Calculated properties

When unstrained TiSi2 (C54, Fddd) is measured, the resistivity is 15 μΩ cm.
Q: What does GGA-PBEsol give for C54 TiSi2 (Fddd) (uniaxial strain ∥ [010]: +1.5%)?
A: The resistivity ρ at 300 K is 11.6 uOhm cm.

Task: estimate the GGA-PBE result for antiperovskite ZnCNi3.
Answer: density of states N(E) averaged over approximately EF ± 0.2 eV 0.837 states/eV per atom

When ScN (Fm-3m) is measured, the density is 4.2 g/cm³.
Q: What does GGA-PBEsol give for layered hexagonal ScN?
A: The mass density is 3.709 g cm⁻³, the mean distance to the closest neighbouring atom is 2.134 angstrom and the average nearest-neighbor distance around Sc (CN = 4) is 2.158 angstrom.

Task: estimate the RPBE result for purple plague (AuAl2) (under 10 GPa pressure).
Answer: density of states N(E) averaged over approximately EF ± 0.2 eV 0.293 states/eV per atom, ⟨vF⟩ 10.94 10⁵ m/s, intraband plasma frequency ωp (isotropic average) 7.766 eV and ρ0λ averaged over transport directions 9.751 10⁻¹⁶ Ω m²

Q: What does LDA give for hexagonal SiSn (P-6m2) ((0001) plane strained biaxially by -1.6%)?
A: The energy difference ΔE with respect to the unstrained lattice is 6.768 meV per atom and the mean in-plane stress σ∥ (positive = tensile) is -2.650 GPa.

Q: What does GGA-PBEsol give for alpha-Ti ((0001) plane strained biaxially by -3.6%, remaining dimensions unchanged)?
A: The mean distance to the closest neighbouring atom is 2.798 angstrom, the minimum distance from Ti to its nearest neighbors is 2.798 angstrom and the maximum first-shell bond length around titanium is 2.805 angstrom.

Task: estimate the GGA-PBEsol result for cubic Pt7Cu (Fm-3m).
Answer: formation energy per atom -0.07 eV/atom

Q: What does GGA-PBEsol give for rhombohedral Ru5Pt (R32)?
A: The lowest optical phonon frequency at Γ (imaginary shown as negative) is 140.1 cm⁻¹, the phonon-limited basal-plane resistivity at 300 K is 14.24 uOhm cm, the phonon-limited electrical resistivity ρc at 300 K is 10.50 uOhm cm, the electron-phonon interaction constant lambda is 0.408 and the conduction-electron mean free path at 300 K is 6.968 nm.

Task: estimate the PET-OMAD-S (machine-learned potential) result for cubic CaAuAs (F-43m).
Answer: formation energy per atom -0.71 eV/atom

Task: estimate the SevenNet-l3i5 (machine-learned potential) result for Nb2CAs MAX phase (P63/mmc).
Answer: formation energy per atom -0.66 eV/atom

Q: What does r²SCAN give for HfZr3Al2C2 (P3m1)?
A: The K0 is 134 GPa.

In experiments on unstrained ZnS (F-43m), the thermal conductivity is 27 W/(m K) (m-ZnS grade) and the thermal conductivity is 27.2 W/(m K) (298 K, multispectral-grade CVD). In experiments on unstrained ZnS (zincblende, F-43m), the thermal conductivity is 0.264 W/(cm K) (273 K).
Task: estimate the GGA-PBEsol result for zinc-blende ZnS (F-43m) (-1% uniaxial strain along [111]).
Answer: lowest optical phonon frequency at Γ (imaginary shown as negative) 282.2 cm⁻¹, direction-averaged lattice contribution to the thermal conductivity at 300 K 41.45 W/m·K, lattice contribution to the thermal conductivity normal to the c axis at 300 K 42.07 W/m·K, lattice thermal conductivity κL along c at 300 K 40.23 W/m·K and average κL at 300 K (isotopically pure) 48.10 W/m·K